Simulation summary

compound	space group	case	theory	remark	result
periclase (MgO)	-	magnesium-site mercury (Hg_{Mg}), net spin moment: 1 μB for charge +1, 0 μB for charge 0	DFT-HSE06	-	mass-weighted displacement ΔQ between the charge states (+1/0) 1.23 amu^½ Å; largest displacement of an atom between the charge states (+1/0) 0.11 Å
surface step Si₂H₆* + F* → SiH₃SiH₂* + HF* on the Si-terminated (112) surface of tetragonal MoSi₂ with 14.5 pre-adsorbed F per nm²	-	periodic surface cell of 1.24 square nanometres	harmonic transition-state theory on RPBE//rev-vdW-DF2	the surface itself rearranges; the layer rearranges into a lower form than its reference; the layer has a lower arrangement that the search missed; the barrier may be too high, as the path starts above the reactants' lowest state; the layer rearranges into a higher form than its reference, and a lower one may exist; may include a further rebuilding of the surface	log10 of the forward rate constant in s⁻¹ (200 °C, per site at unit coverages) -21.7; log10 of the forward rate constant in s⁻¹ (300 °C, per site at unit coverages) -15.7; log10 of the forward rate constant in s⁻¹ (400 °C, per site at unit coverages) -11.6
HfO2	Pca21	La on Hf's site next to Mg on Hf's site, in its lowest form at each charge	DFT-HSE06	the supercell may bias an open shell's anisotropy; not checked against measurements	slope of the formation energy with tensile biaxial strain in the (001) plane (charge 0) -152 meV/%; slope of the formation energy with tensile strain under uniaxial stress along [100] (charge 0) 59 meV/%
N_O + F near the interface of amorphous Al₂O₃ on amorphous InGaZnO₄	-	at a depth of 2.5 Å in amorphous InGaZnO₄ from interface 1	DFT-r2SCAN	one site in one model; shallow levels aren't counted; includes a wider rearrangement of the stack; a more oxidized form may be more stable	stable charge with the Fermi level at the VBM of amorphous InGaZnO4 4 e
β-Ga₂O₃	C2/m	vacancy–sulfur complex (V_{Ga}–S_{O}), charge 0, spin 1/2, on the Ga site with 4 O at a mean 1.84 Å and the O site with 3 Ga at a mean 1.87 Å, about C1 symmetry, nucleus: S with 1 O at 1.60 Å and 1 Ga at 2.30 Å, part of the defect and with the most spin	PBEsol on HSE06 geometries	a lower, rearranged state exists; the sign means little, as η is near 1	quadrupole coupling eQVzz/h of ³³S -34.3 MHz
antipolar Pbca phase of HfO₂ with Mg and Nb substituted on 6.25% and 12.5% of the cation sites, respectively	-	fully relaxed, single Hf₂₆Nb₄Mg₂O₆₄ SQS	r2SCAN+rVV10	not checked against measurements	shortest edge of the pseudocubic cell 4.967 Å; middle edge of the pseudocubic cell 5.031 Å; longest edge of the pseudocubic cell 5.199 Å
C₂H₆ on hydroxyl-covered rutile SnO₂ (110) with μ1-OH and bridging OH densities of 4.7 and 4.7 nm⁻², respectively	-	not dissociated, surface concentration 0.78E14 cm-2	RPBE-D3//r2SCAN+rVV10	not checked against measurements; depends on the slab's thickness	adsorption energy (negative if bound) -0.24 eV
B₂Nb	P6/mmm	boron-site germanium (Ge_{B})	PBEsol on r2SCAN geometries	not checked against measurements	solution energy (against bulk Ge and bulk B) 4.55 eV
SiH₂I₂ on unpassivated, bare Pt(111)	-	coverage 0.94 per nm², reacted: split into SiH (on Pt), H (on Pt) and 2 × I (on Pt), 1 Si-H and 2 I-Si bonds opened	r2SCAN+rVV10	-	shortest bond from adsorbate I to surface Pt 2.68 Å; shortest bond from adsorbate Si to surface Pt 2.27 Å; shortest bond from adsorbate H to surface Pt 1.74 Å
AlN₂Ti	I4₁/amd	chlorine interstitial (Clᵢ), preferred site, Cl from HCl with H₂ evolution	RPBE on rescaled r2SCAN geometries	not checked against measurements; the small cell strains the interstitial, raising its energy	solution energy (without zero-point energy) 8.15 eV; solution energy (with zero-point energy from r2SCAN) 8.17 eV
amorphous In-Ga-Zn oxide (In:Ga:Zn = 5:1:3)	-	O atom (bonded to 4 In; 3.23 Å from the defect) at interstitial H (charge +1; as a hydroxyl; nearest metals In at 2.5 Å, Ga at 2.5 Å, Zn at 2.9 Å, In at 2.9 Å and In at 3.1 Å)	DFT-r2SCAN	such values missed their lab check; a learned potential made the glass; includes a lasting rearrangement of the glass	quadrupole coupling C_Q of ¹⁷O 2.95 MHz; field-gradient asymmetry η 0.63
an N dangling bond (backed by two Si) near the interface of Si3N4 on the polar faces of GaN	-	2.7 Å into the amorphous Si3N4 from interface 1, the Ga face, (0001), of GaN against Si3N4, total charge 0, reaction: N-H + H′2 → N-H′ + HH′	HSE06 + transition-state theory with a kT/h prefactor	one path at one site in one model; more than one step, with one saddle converged; only one step of a longer route, starting from an intermediate; not checked against measurements	log10 of the zero-point-corrected forward rate per second (at 125 °C) -3.0; log10 of the zero-point-corrected forward rate per second (at 400 °C) 3.7; log10 of the zero-point-corrected reverse rate per second (at 125 °C) -3.0; log10 of the zero-point-corrected reverse rate per second (at 400 °C) 3.8